First-principles data

CsMg4SbBi2 in P4/mmm by DFT-PBEsol (remark: without LO-TO splitting) => ω$_{max}$(Γ) 262 1/cm
CaRh2O6 in P-31m by DFT-HSE06 (remark: doubtful; without LO-TO splitting) => ω$_{max}$(Γ) 894 1/cm
TaNi$_{2}$Si$_{2}$ (tantalum nickel silicide) in I4/mmm, No. 139 by PET-OMat-S (machine-learned potential) (remark: without LO-TO splitting) => ω$_{max}$(Γ) 544 1/cm
PbZnSSe in P6$_{3}$mc, No. 186, at 1 GPa by DFT (LDA) (remark: without LO-TO splitting) => ω$_{max}$(Γ) 292 1/cm
Y2H2SeS3 in Pm, +0.75% uniaxial strain along [010] by rVV10 (remark: without LO-TO splitting) => ω$_{max}$(Γ) 2536 1/cm
Ba2H3I in P-3m1 by DFT (LDA) (remark: without LO-TO splitting) => ω$_{max}$(Γ) 900 1/cm
intermetallic RuIr$_{5}$ in Cmmm, No. 65, +3% biaxial strain in the (001) plane, other dimensions held by DFT-r2SCAN (remark: without LO-TO splitting) => ω$_{max}$(Γ) 186 1/cm
Mg$_{2}$Cd$_{2}$SeTe$_{3}$ in Amm2, No. 38 by DFT-r2SCAN (remark: without LO-TO splitting) => ω$_{max}$(Γ) 275 1/cm
intermetallic Nb$_{2}$Mo$_{3}$ in C2/m, No. 12 by DFT-HSE06 (remark: without LO-TO splitting) => ω$_{max}$(Γ) 254 1/cm
intermetallic W$_{2}$RuPt in P4/mmm, No. 123 by DFT-PBEsol (remark: without LO-TO splitting) => ω$_{max}$(Γ) 215 1/cm
Rb2KTlCl4 in P2/m by DFT-HSE06 (remark: without LO-TO splitting) => ω$_{max}$(Γ) 148 1/cm
Ca$_{3}$Sc$_{2}$O$_{6}$ (calcium scandium oxide) in I4/mmm, No. 139 by rigid-ion Morse (force field) (remark: without LO-TO splitting) => ω$_{max}$(Γ) 844 1/cm